DFT results

We ran GGA-PBEsol on TiSnSi2O8 (#156) (remark: doubtful) and found that its directional harmonic mean hole mass ⟨1/mh*⟩⁻¹ is 1.694 m_e.